Computed values

Ag2GaInSe2Te2 (space group C2); HSE06 hybrid DFT; computed direct band gap: 1.15 eV
CTi2Tl MAX phase; r2SCAN meta-GGA; bulk modulus B_0: 135 GPa
AgGeSiP3 (space group Cc); HSE06 hybrid DFT; computed band gap E_g: 0.6 eV
(010) AgCu2PS4 surface (space group Pmn21); r2SCAN meta-GGA; ionization potential: 5.3 eV